Calculated properties

Compound & Space group & Case & Method & Remark & Result & experiment \\
\hline
Mn$_3$Cu$_2$Cd$_3$ & #71 & - & PET-OMat-S (machine-learned potential) & - & G$_{Hill}$ 32.95 GPa; VRH-averaged elastic modulus E 86.70 GPa; Poisson's ratio from the Hill-averaged bulk and shear moduli 0.316; polycrystalline P-wave velocity 3.887 km s⁻¹; speed of sound (shear waves, polycrystal) 2.018 km s⁻¹; Debye temperature Θ$_D$ from the average sound velocity 266.1 K & - \\
RhNiAl$_2$ & #225 & - & RPA@r²SCAN & - & ΔE$_f$ -0.8 eV/atom & - \\
TaTi$_2$O$_6$ & #149 & - & r²SCAN & - & a-axis length 5.058 Å; lattice constant c 4.392 Å; volumetric mass density 6.361 g/cm³; mean nearest-neighbor separation 1.997 Å & - \\
Ca$_2$SiO$_4$ & #139 & at p = 16 GPa & vdW-DF3-opt2 & - & G$_{Hill}$ 129.7 GPa; VRH-averaged elastic modulus E 328.9 GPa; elastic modulus C$_{11}$ 395.4 GPa; elastic modulus C$_{12}$ 143.3 GPa; elastic modulus C$_{13}$ 153.6 GPa & Ca2SiO4 (phase not stated) at ambient pressure: Young's modulus 140 GPa \\
MnFe$_4$Pt$_3$Ni$_4$ & #47 & - & optB86b-vdW & - & magnetic moment 1.5 Bohr magnetons per atom & - \\
OsIn$_3$ & #136 & - & N12 & - & hole effective mass m$_h$* harmonically averaged over directions 0.385 mₑ & - \\
Cs$_2$H$_2$SSe & #2 & at p = 1.5 GPa & HSE06 & - & calculated minimum vertical band gap 3.955 eV; hole effective mass m$_h$* harmonically averaged over directions 0.846 mₑ; median energy of optical excitations 8.783 eV & - \\
LiAgC$_2$ & #187 & - & MACE-MPA-0 (machine-learned potential) & - & bulk modulus 63 GPa & - \\
ScIn$_2$SiS$_2$ & #15 & at p = 1 GPa & WC & - & calculated VBM–CBM gap 0.0 eV & - \\
Y$_2$ZrP$_3$ & #164 & - & WC & - & N(E) within ~0.2 eV of E$_F$ 0.289 states/eV per atom & - \\
CsNa5As2 & Immm & - & HSE06 & - & average electron effective mass 0.12 mₑ & - \\
NbS$_2$ & #166 & ε_[1-100] = +4.5%, uniaxial & HSE06+D3(BJ) & - & cell volume per atom 19 Å^3/atom & - \\
BaZnSb$_2$ & #129 & (001) plane strained biaxially by +1.6% & HSE06 & - & calculated VBM–CBM gap 0.0 eV & - \\
CdInSbTe & #160 & - & SG4 & - & ΔE$_f$ -0.2 eV/atom & - \\
Ti$_2$FeIrCo$_2$Al$_2$ & #115 & - & r²SCAN & doubtful & min. optical phonon freq. at Γ (imag. as negative) 161.3 cm^-1 & - \\
SnTeS$_4$ & #2 & (100) plane strained biaxially by +0.5% & HSE06+D3(BJ) & - & calculated VBM–CBM gap 1.5 eV & - \\
NaCrHfTe4 & Cm & spins alternating (010) planes & r²SCAN+rVV10 & doubtful: it includes the strain energy of another functional's geometry & energy difference ΔE relative to the ferromagnetically initialised solution -0.48 meV per Cr atom & - \\
Cu2MoTe4 & I-42m & - & LDA & doubtful: the gap is so narrow that the bands may be inverted & average electron effective mass 0.58 mₑ & - \\
ZrRu$_7$ & #225 & - & PBEsol & - & N(E) within ~0.2 eV of E$_F$ 0.976 states/eV per atom; G$_{Hill}$ 152.2 GPa; VRH-averaged elastic modulus E 389.4 GPa; elastic modulus C$_{11}$ 427.1 GPa; elastic modulus C$_{12}$ 227.8 GPa; elastic modulus C$_{44}$ 202.1 GPa & - \\
Zr$_4$GaSi & #97 & - & PET-OMAD-S (machine-learned potential) & - & G$_{Hill}$ 62.96 GPa; VRH-averaged elastic modulus E 158.0 GPa; elastic modulus C$_{11}$ 184.0 GPa; elastic modulus C$_{12}$ 59.72 GPa; elastic modulus C$_{13}$ 80.40 GPa; elastic modulus C$_{33}$ 157.0 GPa & - \\
Rb2SnPbAsBi & Cm & - & r²SCAN & doubtful: the gap is so narrow that the bands may be crossed or inverted & calculated VBM–CBM gap 0.1 eV & - \\
Pb$_4$CdTe$_5$ & #12 & at p = 6 GPa & HSE06 & - & calculated minimum vertical band gap 1.164 eV & - \\
Ag$_8$Si & #139 & - & PBEsol & - & cell volume per atom 16 Å^3/atom & - \\
Rh$_3$Ni$_5$ & #119 & - & MACE-MPA-0 (machine-learned potential) & - & min. optical phonon freq. at Γ (imag. as negative) 121.3 cm^-1 & - \\
Hf3VS4Se4 & P-3m1 & - & LDA & - & N(E) within ~0.4 eV of E$_F$ 0.372 states/eV per atom; largest local magnetic moment (spin contribution) 0.000 Bohr magnetons; spin polarization near the Fermi level 48.71 % & - \\
GdCoSn$_2$ & #65 & - & PBEsol & - & magnetic moment 1.8 Bohr magnetons per atom & - \\
ZnMnO$_2$F$_2$ & #65 & - & rVV10 & - & magnetic moment 0.5 Bohr magnetons per atom & - \\
Zr$_5$Ru$_4$Co & #123 & at p = 12 GPa & r²SCAN & - & a-axis length 3.194 Å; lattice constant c 15.77 Å; volumetric mass density 9.493 g/cm³; mean nearest-neighbor separation 2.747 Å; shortest bond length from Zr to its first coordination sphere 2.709 Å; first-shell Zr bond distance (max.) 3.194 Å & - \\
Li4HF3 & Pm-3m & -1.5% uniaxial strain along [111] & LDA & - & cell volume per atom 8 Å^3/atom & - \\
Hf$_3$Ru$_2$Ni & #139 & I4/mmm chemical order, 67% hetero-pairs & vdW-DF-C09 & doubtful: it includes the strain energy of another functional's geometry & ΔE$_f$ -0.6 eV/atom & - \\
ordered Hf$_{0.75}$Zr$_{0.25}$Sb$_{0.5}$As$_{0.5}$ & #187 & - & PBEsol & - & N(E) within ~0.4 eV of E$_F$ 0.270 states/eV per atom; energy difference ΔE with respect to the P3m1 ordered configuration 0.000 meV/atom & - \\
C$_{18}$H$_{12}$N$_4$ & #2 & - & HSE06+D3 & doubtful & hole effective mass m$_h$* harmonically averaged over directions 0.914 mₑ & - \\